1. oxygen vacancy near the Al2O3/Al0.25Ga0.75N(0001) interface, 3.1 Å into the amorphous Al2O3 from interface 1, the Ga face, (0001), of Al0.25Ga0.75N against Al2O3, at a site bonded to 3 Al: hybrid DFT (HSE06) (remark: one site in one model; a metastable level; not converged with the cell's size; a lower structure may be missing; this method missed its lab check; includes rebonding) vertical level above valence band of Al0.25Ga0.75N (charge +1 to +2) 0.69 eV, relaxation energy after the vertical transition (charge +1 to +2) 2.70 eV, mass-weighted displacement ΔQ between the charge states (+2/+1) 13.3 amu^½ Å
2. V_Ga near the interface of SiO2 on the polar faces of Al0.25Ga0.75N, 5.8 Å into the Al0.25Ga0.75N from interface 1, the metal face, (0001), of Al0.25Ga0.75N against SiO2, at a site bonded to 4 N: hybrid DFT (HSE06) (remark: one site in one model; a metastable level; a broken-symmetry spin state; this method missed its lab check; includes rebonding) vertical level above valence band of Al0.25Ga0.75N (charge +1 to 0) 1.23 eV, relaxation energy after the vertical transition (charge +1 to 0) 0.59 eV, mass-weighted displacement ΔQ between the charge states (+1/0) 8.4 amu^½ Å